Calculated properties

| formula | symmetry | theory | remark | mixing enthalpy with respect to P-6m2 AgAl and P-6m2 AgIn [meV/atom] |
|---|---|---|---|---|
| Ag2AlIn | Pmm2 | LDA (VWN) | doubtful: it includes the strain energy of another functional's geometry | 24.11 |